When a two-dimensional (2D) nanosheet of rucklidgeite (Bi₂PbTe₄) (R-3m) (1-layer-thick film) is calculated with LAK, the ionization potential (IP) is 5.44 eV.

We ran DFT (PBEsol) on a (110)-cut slab of InAs (~9 Å thick) and found that its ionization potential (IP) is 4.91 eV.

When a SiSn(100) slab (Ama2) (film thickness: 4.2 Å, termination: H) is calculated with DFT (PBEsol), the ionization potential (IP) is 5.01 eV.

When a substitutional N impurity at the O site (NO) (site 3 of 3) in a sheet of SbAsO₄ (on 1 of 16 sublattice sites) is calculated with PBEsol+D3, the ionization potential (IP) is 6.47 eV.

When an anatase HfO₂(001) slab (I4₁/amd) (slab thickness = 13.1 Å) is calculated with r2SCAN meta-GGA, the ionization potential (IP) is 6.16 eV.

We ran HSE06 hybrid DFT on a SnKAs(10-10) slab (P6₃mc) (slab thickness = 3.6 Å) and found that its ionization potential (IP) is 4.58 eV.

When a two-dimensional (2D) nanosheet of HfSSe (P2₁/m) (thickness of 3 layers) is calculated with PBE+D3(BJ), the ionization potential (IP) is 5.74 eV.

We ran PW91 on a BiP(11-20) slab (R3m) (slab thickness = 12.2 Å) and found that its ionization potential (IP) is 4.49 eV.